Calculated properties

- amorphous InGaZnO4, H atom (neighbours Zn at 1.78 Å (which has 4 O); nearest O at 2.42 and 2.59 Å) with the most spin in its sphere at interstitial H (charge 0; as H on metal; nearest metals Zn at 1.8 Å, Zn at 2.7 Å, Ga at 3.0 Å, Ga at 3.3 Å and Ga at 3.3 Å): r²SCAN (remark: a learned potential made the glass; this form is never the stable one in HSE06) A_iso(¹H) 1113 MHz, weakest principal hyperfine coupling to the hydrogen-1 nucleus 1111 MHz, ¹H hyperfine coupling tensor principal component (intermediate in magnitude) 1113 MHz, largest-magnitude eigenvalue of the ¹H hyperfine matrix 1115 MHz